First-principles data

With r2SCAN+D3(BJ), we obtain for Sn5MgO6 [Pm] a formation energy of -1.61 eV per atom.